DFT results

r²SCAN+rVV10 run on TiCl4 adsorbed on bare rutile GeO2(110), coverage 0.93 per nm², intact (remark: partly dissociated, with a bond stretched by over 18%; at best metastable, as a reacted form is lower in r2SCAN+rVV10) finished: shortest interfacial Cl-Ge bond, adsorbate Cl to substrate Ge = 2.33 Å, shortest interfacial Ti-O bond, adsorbate Ti to substrate O = 2.00 Å, largest change in Ti–Cl bond distance upon adsorption = 0.453 Å